| Formula | Symmetry | System | Method | Remark | Result |
|---|---|---|---|---|---|
| gaseous W(CO)(NO)⁺ | - | triplet, cation of: carbonyl(nitrosyl)tungsten | r2SCAN-D4//ωB97X-D3(BJ) | the singlet is spin-contaminated, so the true gap is probably about twice this; a ground state's spin is unsure | relative electronic energy of the singlet (triplet = 0) 0.18 eV |
| isolated Ne⁰–Mn⁰ atom pair | - | pair energy minus the sum of the isolated-atom energies, lowest state found | scalar-relativistic r2SCAN | not checked against measurements | interaction potential at an internuclear distance of 0.9 Å 71.56 eV; interaction potential at an internuclear distance of 1 Å 46.21 eV; interaction potential at an internuclear distance of 1.1 Å 29.49 eV; interaction potential at an internuclear distance of 1.2 Å 18.91 eV; interaction potential at an internuclear distance of 1.3 Å 12.40 eV; interaction potential at an internuclear distance of 1.4 Å 7.887 eV |
| one boron atom incorporated on the cobalt sublattice of CoSi2 at 0.7 Å below the silicon-terminated (111) face | - | - | rev-vdW-DF2 | this method missed its lab check on pure metals; the thin clean slab is slightly more stable with its upper planes slid | reaction energy for substituting B for Co, consuming BH3(g) and releasing 3/2 H2(g) and ferromagnetic Co(s) 0.33 eV; energy change on moving the impurity to this site from an equivalent site 3.8 Å below the surface -0.27 eV |
| O_i defect in amorphous In-Ga-Zn oxide, cation ratio In:Ga:Zn = 2:3:1 | - | site with a peroxide configuration at q = 0, one O bonded to two In (2.10, 2.13 Å), the other to Ga (1.91 Å) and In (2.33 Å) | r2SCAN meta-GGA | a learned potential made the glass; not checked against measurements, and a related check on crystals missed; the RPA puts such levels lower in energy; one site in one model | transition level (0/2-) below Ec 0.92 eV |
| alpha-Al2O3 | R-3c | Ge atom occupying an Al lattice site (GeAl), charge -2, spin 1/2, about C3 symmetry, nucleus: O with 3 Al at 1.78 to 1.86 Å, 2.73 Å from the atom with the most spin, mean of 3 alike | HSE06 hybrid DFT | this charge is never the stable one | smallest-magnitude principal value of the ¹⁷O hyperfine tensor -29.4 MHz; ¹⁷O HFC principal value Aii (second largest in magnitude) -29.4 MHz; largest-magnitude principal value of the ¹⁷O hyperfine tensor -43.2 MHz; core correction A1c to the ¹⁷O Fermi-contact hyperfine coupling 3.09 MHz |
| a free-standing (001) film of 6 cation layers cut from polar orthorhombic (Pca21) HfO2 | - | polar axis c, with 1 × (Cl⁻ added on the positive face and H⁺ added on the negative face) per 26 Å² cell | r2SCAN+rVV10 | not checked against measurements | diagonal component of the surface stress tensor along the 5.01 Å cell edge (tension positive) 0.93 N/m; tension-positive surface stress at right angles to the cell's 5.01 Å side -1.71 N/m; absolute shear surface stress along the 5.01 Å lattice vector 1.08 N/m |
| reaction CH2C(O)O* + O* → CHC(O)O* + OH* on the Mo(110) surface | - | - | RPBE//rev-vdW-DF2 | - | Ea relative to separately adsorbed reactants 1.65 eV |
| W(110) at a terrace loading of 3.5 F/nm² | - | etch step *WF2 + *F → WF3(g) (the W is an adatom, and takes F from the terrace), 1.13 nm² supercell | RPBE//r2SCAN+rVV10 | not checked against measurements | reaction energy to the adsorbed products, before desorption 0.87 eV; E(adsorbed product, lowest form found) − E(reactant state) -0.10 eV |
| Rh3Ga5 | P-1 | r²SCAN geometry, a < b < c setting | PBEsol + Boltzmann transport with a constant mean free path | the same calculation in r2SCAN missed its lab check; a component's sign depends on the scattering that is assumed | direction-averaged ordinary low-field Hall coefficient RH at 295 K (negative for electrons) 0.433 ×10⁻¹⁰ m³/C |
| Si dangling bond (backed by three O) with added S near the interface of SiO2 on Si(001) | - | 3.1 Å into the a-SiO2 from interface 1 | HISS | one site in one model; shallow levels aren't counted; a lower structure may be missing | equilibrium charge state at EF = E_VBM of Si 0.00 e; stable charge q with the Fermi energy at the bottom of the Si conduction band -1 e |
| stannite-type Cu2HgSnTe4 | - | r2SCAN-relaxed structure | r2SCAN with spin–orbit coupling | without dispersion, so weakly bound layers or chains may lie too far apart; its Fermi surface is small, so slight doping could change this greatly; it has a gap, or nearly one, in some functional, so may be no metal | average carrier speed at the Fermi level 3.88 ×10⁵ m/s |
| a shorted capacitor of polar (Pca21) HfO2 (001) between IrAl(110) electrodes | - | 8 cation planes thick, CsCl-type IrAl strained to fit the film, abrupt single-domain model, polarization counted from cubic fluorite | r2SCAN+rVV10 | this method missed its lab check; sensitive to the k-mesh; includes any change in the interface's bonding | n-type SBH difference between polarization states (away from minus toward the electrode) 0.01 eV; thick-film-scaled ΔΦB for electrons (P away from electrode − P toward electrode) 0.01 eV; effective screening length λ_eff 0.001 angstrom |
| formation of AlH(CH2)(CH3) and CH4 from AlH(CH3)2 and CH3 via gas-phase abstraction | - | - | r2SCAN-D4//ωB97X-D3(BJ) | - | ΔH of reaction at 298 K -26.0 kJ mol⁻¹ |
| AlN(0001), with three F for every four top Al atoms | - | etch step *AlF2 + HCl(g) → *AlF2-Cl + H (on 1 N) (HCl splitting its H-Cl bond), 1.00 nm² supercell | r2SCAN+rVV10 | not checked against measurements; a higher saddle may lie on the way; a lower path may exist; other bonds change too; the polar slab has an unscreened field; the product isn't quite the equation's; the saddle covers only a later part of the step; the saddle covers only part of the step | Ea,rev 0.86 eV |
| Ir(111) at a terrace loading of 3.9 F/nm² | - | etch step *IrF + *F → IrF2(g) (the Ir is an adatom, and takes F from the terrace), 1.02 nm² supercell | r2SCAN+rVV10 | not checked against measurements; the open-shell product is less sure | ΔE to the separated products 4.40 eV; energy to desorb the gaseous product from its lowest-energy adsorbed form found 3.88 eV |
| In-Ga-Zn oxide (amorphous, 3:1:2 metal atomic ratio) | - | O atom (neighbours Ga at 1.84 Å (which has 4 O), Zn at 1.95 Å (5 O), Zn at 2.04 Å (4 O), In at 2.15 Å (6 O)), quenched structure 2 without defects, reorganized into a lower-energy form, spectrum broadened by 1 eV, energy scale aligned using the measured ZnO peak | r2SCAN with half a core hole | such values missed their lab check; a learned potential made the glass | O K-edge XANES onset energy at σ = 0.25 Mb 532.71 eV; centroid energy of the O K-edge absorption spectrum between 528 and 548 eV 539.35 eV; oxygen K-edge absorption peak energy (1st of 4 peaks) 534.9 eV; position of the 2nd of 4 oxygen K-edge absorption peaks 538.8 eV; O K-edge XANES peak position (peak 3 of 4) 540.4 eV; position of the 4th of 4 absorption peaks at the O K edge 544.1 eV |
| gaseous tetrakis(ethylmethylamido)hafnium (Hf(NEtMe)4) | - | Hf atom (bonded to 4 N), free molecule | RPBE ΔSCF on r2SCAN+rVV10 geometries | its lab check passed, but lacked some of these elements; its calibration, in a metal, may not carry over; less sure for a transition metal in a compound | Hf 4f7/2 BE (vs. E_vac, one-point calibration to experiment) 19.94 eV |
| Sn_In defect in a free-standing InSe monolayer | - | - | HSE06 hybrid DFT | a lower bound, as the guest's own compounds aren't counted; not checked against measurements | formation energy of the neutral defect (In-rich, Sn from α-Sn) 1.50 eV; formation energy of the neutral defect (Se-rich, Sn from α-Sn) 0.21 eV |
| clean TiN(100) | - | reaction [C5H7O2]* + Ru(EtCp)2 → EtCp* + [C5H7O2]Ru(EtCp)* (Ru(EtCp)2 = bis(ethylcyclopentadienyl)ruthenium) at a full inhibitor layer of acetylacetone (enol) (bound by Hacac → C5H7O2* + ½ H2; 3.4 per nm²), surface cell area 1.78 nm², p = 10 Pa | transition-state theory on optB88-vdW//r2SCAN+rVV10 | not checked against measurements; a structure isn't fully relaxed; a surface atom is drawn up, over an unknown barrier; from a constrained structure, not a true saddle; its electronic state is in doubt; with estimated vibrations | Arrhenius activation energy referenced to the adsorbed state at 250 °C 7.69 eV; decadic logarithm of the rate coefficient in s⁻¹ for reaction out of the adsorbed state at 250 °C -60.6; log10 of the reaction probability per impingement at T = 250 °C -72.4 |
| LaCoSi3 | I4mm | r2SCAN-relaxed structure | DFT (PBEsol) | - | ρλ along the a axis at constant λ 16.9 ×10⁻¹⁶ Ω m²; c-axis ρ₀λ figure of merit in the constant-mean-free-path approximation 20.0 ×10⁻¹⁶ Ω m²; ρλ (constant λ, from direction-averaged σ) 17.8 ×10⁻¹⁶ Ω m² |
| initially clean rutile TiO2(110) with 1.7 adsorbed HBr molecules per nm² | - | 1.15 nm² supercell | HSE06//r2SCAN+rVV10 | sensitive to the slab's thickness | change in vacuum level on surface modification, aligned to the potential in the slab interior 0.29 eV |
| amorphous InGaZnO4 | - | O atom (bonded to 1 Ga and 2 Zn; 2.77 Å from the defect) at an O vacancy (charge 0; the missing O was bonded to 1 In and 3 Zn; nearest metals Zn at 1.7 Å, Zn at 1.9 Å, In at 2.0 Å, Zn at 2.5 Å and Ga at 3.5 Å) | r2SCAN meta-GGA | such values missed their lab check; a learned potential made the glass; it may ionize in a larger cell | ¹⁷O quadrupole coupling constant (C_Q) 4.77 MHz; quadrupolar asymmetry 0.81 |
| isolated Sn⁰–Bi⁰ atom pair | - | lowest state found, V(r)/(Z_1Z_2e²/4πε_0r) | scalar-relativistic r2SCAN | not checked against measurements; lacks spin-orbit coupling, which matters here | screening function at an interatomic distance of 2 Å 0.000103; screening function at an interatomic distance of 2.2 Å -1.19e-05; screening function at an interatomic distance of 2.4 Å -6.52e-05 |
| gaseous BOCl | - | name: chlorooxoboron | PBE0-D3(BJ)//ωB97X-D3(BJ) | not checked against measurements | ionisation energy (vertical) 12.52 eV; adiabatic ionization energy 12.24 eV; electron affinity (adiabatic) 0.25 eV; VDE of the anion 1.94 eV |